DFT-r2SCAN predicts that TeSeO₆ in #148 (SL with (m, n) = (1, 1)) has a V/N of 10.4 Å^3/atom.